Computed values

HSE06+D3(BJ) run on tellurium trioxide (P-42_1c) finished: theoretical minimum direct energy gap = 1.853 eV